Cs2AuAs (Cmcm) was studied in WC (remark: doubtful: it includes the strain energy of another functional's geometry), where its formation enthalpy equals -0.5 eV per atom.
monoclinic Ga2Al2AsSb3 (Cm) was studied in GGA-PBEsol, where its m_e* equals 0.06 mₑ.